| compound | symmetry | method | result |
|---|---|---|---|
| CrO12P3V2 | No. 15 | r2SCAN+U shifted to the HSE06 gap | refractive index in the long-wavelength limit 1.83; high-frequency relative permittivity 3.36; refractive index at 589 nm 1.90; birefringence Δn at long wavelengths 0.073; birefringence Δn at 589 nm 0.044; E_onset (direct absorption, α = 1/μm) 2.38 eV |
| Ba3GeTe4 | No. 31 | r2SCAN+rVV10 shifted to the HSE06 gap | refractive index in the long-wavelength limit 2.56; high-frequency relative permittivity 6.53; refractive index at 589 nm 2.89; birefringence Δn at long wavelengths 0.145; birefringence Δn at 589 nm 0.235; E_onset (direct absorption, α = 1/μm) 2.50 eV |
| LiSmW2O8 (lithium samarium tungstate) | No. 2 | r2SCAN shifted to the HSE06 gap | refractive index in the long-wavelength limit 2.05; high-frequency relative permittivity 4.22; refractive index at 589 nm 2.10; birefringence Δn at long wavelengths 0.076; birefringence Δn at 589 nm 0.085; V-number 31 |
| Co6O25Sr12Zn2 | No. 12 | r2SCAN+U shifted to the HSE06 gap | refractive index in the long-wavelength limit 2.53; high-frequency relative permittivity 6.38; birefringence Δn at long wavelengths 0.476; birefringence Δn at 589 nm 0.912; E_onset (direct absorption, α = 1/μm) 1.94 eV; calculated onset–gap separation (E_onset − E_gap) 0.52 eV |
| Cl4NaPd | No. 14 | r2SCAN+rVV10 shifted to the HSE06 gap | refractive index in the long-wavelength limit 2.20; high-frequency relative permittivity 4.85; refractive index at 589 nm 3.35; birefringence Δn at long wavelengths 0.253; birefringence Δn at 589 nm 2.217; E_onset (direct absorption, α = 1/μm) 2.02 eV |
| Cd3Cl8Ga2 | No. 12 | r2SCAN+rVV10 shifted to the HSE06 gap | refractive index in the long-wavelength limit 1.92; high-frequency relative permittivity 3.67; refractive index at 589 nm 1.98; birefringence Δn at long wavelengths 0.013; birefringence Δn at 589 nm 0.017; V-number 21 |
| S4Sb2Sr | No. 14 | r2SCAN+rVV10 shifted to the HSE06 gap | refractive index in the long-wavelength limit 2.90; high-frequency relative permittivity 8.38; refractive index at 589 nm 3.37; birefringence Δn at long wavelengths 0.359; birefringence Δn at 589 nm 0.582; E_onset (direct absorption, α = 1/μm) 2.21 eV |
| Na4O5W | No. 2 | r2SCAN shifted to the HSE06 gap | refractive index in the long-wavelength limit 1.86; high-frequency relative permittivity 3.47; refractive index at 589 nm 1.91; birefringence Δn at long wavelengths 0.091; birefringence Δn at 589 nm 0.106; V-number 27 |